Task: estimate the r2SCAN+rVV10 result for YZn2Ga2 in #69.
Answer: density of states within about 0.4 eV of the Fermi energy 0.232 states/eV per atom

Task: estimate the HSE06 result for InPdF3 in #221.
Answer: theoretical band gap 0.00 eV